DFT results

With PBEsol, we obtain for the C_i⁰ defect in rhombohedral MgY3Sc3Se8 (magnesium yttrium scandium selenide) [R-3m, No. 166] (cell size N_atoms = 30) a DOS within ~0.4 eV of E_F of 0.287 states/eV per atom.
With BEEF-vdW, we obtain for the (10-11) surface of SrMg2As2 [P-3m1] (10.1 Å film) an ionization potential (IP) of 4.05 eV.
Calculations on B substituting for C in V4AlC2 [Cmcm] (1 in 12) with MACE-MPA-0 (machine-learned potential) yield a substitution energy of 0.65 eV.
With r²SCAN+rVV10, we obtain for a (010) slab of monoclinic In2GaAlSe6 (indium gallium aluminum selenide) [C2/c, No. 15] (thickness t = 8.2 Å) an ionization potential (IP) of 5.95 eV.